Simulation summary

HSE06@PBE gives HfSSe (No. 156) a calculated smallest direct gap of 2.542 eV.
DFT (PBE) gives Cd2SSe (R-3m) a lattice constant a of 3.963 Å, a lattice constant c of 19.45 Å, a density of 6.323 g/cm³ and a mean distance to the nearest neighbour of 2.787 Å.
PET-OMat-S (machine-learned potential) predicts that TaNb2CO2 (Cm) (+1.5% uniaxial strain along [010]) has an energy relative to the unstrained cell of 2.511 meV/atom and a uniaxial stress, positive in tension of 4.600 GPa.
DFT (PBEsol) predicts that a free-standing 2D crystal of cadmium chloride (CdCl₂) (in-plane εxx = εyy = +0.8%) has an electron affinity of 3.99 eV.
DFT (PBEsol) gives a free-standing 2D crystal of HfTiS₆ (remark: doubtful) an electron affinity of 5.27 eV.
PET-OMat-S+D3(BJ) (machine-learned potential) predicts that ScInO₃ (No. 194) has a volume of 13.1 Å³ per atom.
PET-OMAD-S (machine-learned potential) gives In₂AlP₂Sb (No. 44) ((100) biaxial strain, ε = +1.5%) an energy relative to the unstrained cell of 4.172 meV/atom and a mean in-plane stress, positive in tension of 1.652 GPa.
PBEsol+U gives FeAlO₃ (No. 155) (at 6 GPa) a largest spin moment on one atom of 4.335 μB.
DFT (LDA) gives AsAl3B2N6 (P3m1) (at 3 GPa) (remark: doubtful) a density of states within about 0.4 eV of the Fermi level of 0.222 states/eV per atom.
DFT (PBE) gives Cd₄HgTe₅ (No. 160) (remark: doubtful: it includes the strain energy of another functional's geometry) a formation energy of -0.37 eV per atom.
CHGNet 0.3.0 (machine-learned potential) predicts that Pb6S5Se (P-3m1) (+3% biaxial strain in the (0001) plane) has an energy relative to the unstrained cell of 4.184 meV/atom and a mean in-plane stress, positive in tension of 0.795 GPa.
LAK gives manganese selenide (MnSe) (No. 166) (at 4 GPa) a net magnetic moment of 0.00 μB per atom.
DFT (LDA) gives MgMnSSe (No. 25) (fixed MgZnSSe cell) a net magnetic moment of 1.25 μB per atom.
DFT (LDA) gives Mg₂TiGeO₆ (No. 146) ((0001) biaxial strain, ε = -2%) a strain normal to the (0001) plane of 1.476 %.
MACE-MPA-0 (machine-learned potential) predicts that Co₃Au₃Sn₂ (No. 38) (-1% axial strain in the [100] direction) has a volume of 17.2 Å³ per atom.
rev-vdW-DF2 gives TaNbP₂ (No. 44) ((001) biaxial strain, ε = +2%) a calculated band gap of 0.00 eV.
DFT (PBEsol) gives WMo₂N₃ (No. 12) (+1.2% axial strain in the [001] direction) a density of states within about 0.4 eV of the Fermi level of 0.463 states/eV per atom, an energy relative to the unstrained cell of 3.018 meV/atom and a uniaxial stress, positive in tension of 8.067 GPa.
DFT (PBE) predicts that Ta₂VC₃ (No. 139) ((001) biaxial strain, ε = +1.5%) has a volume of 10.8 Å³ per atom.
DFT (LDA) predicts that monoclinic ZrO2 (P21/c) (+3% biaxial strain in the (001) plane, other dimensions held) (remark: doubtful) has a mean electron effective mass of 1.57 electron masses.
DFT (r2SCAN) predicts that YHf₂Zr (No. 25) (+3.6% axial strain in the [001] direction) has a volume of 25.1 Å³ per atom.
DFT (r2SCAN) predicts that SbGa₂As₃ (No. 44) (remark: doubtful: it includes the strain energy of another functional's geometry) has a formation energy of -0.10 eV per atom.
DFT (LDA) gives a free-standing 2D crystal of PtSTe (remark: doubtful) a work function of 4.18 eV.
DFT (PBE) gives Cs₂Rb₂Cl₃Br (No. 99) ((100) biaxial strain, ε = -0.8%) a static dielectric constant of 10.2.
CHGNet 0.3.0 (machine-learned potential) gives RuCoNi (No. 11) ((100) biaxial strain, ε = +0.5%) a volume of 12.0 Å³ per atom.